uncharged aqueous species [B(C2O4)(OH)(H2O)], tetrahedral, singlet, ligand bound by 2 carboxyl O; ligand, in any protonation state: oxalate
functional: ωB97M-V/SMD//B3LYP-D4 with no outer waters
lowest Wiberg bond order from B to the ligand's carboxyl O: 0.68
highest Wiberg bond order from B to the ligand's carboxyl O: 0.69
Wiberg bond order from B to hydroxide: 0.96
Wiberg bond order from B to water: 0.58